DFT results

Crystal; Symmetry; Theory; Theoretical bandgap energy [eV]
monoclinic Na2CrHf2S6; C2/m, no. 12; hybrid DFT (HSE06); 1.41
trigonal Ba3Y2OsO9; P-3m1, no. 164; hybrid DFT (HSE06); 0.90